Q: What does DFT (PBEsol) give for Fe2YLaCSi2 [Cm]?
A: The volume per atom is 16.0 Å³ per atom.

Task: estimate the SevenNet-0 (machine-learned potential) result for NbRu3 [I4/mmm].
Answer: volume per atom 15.0 Å³ per atom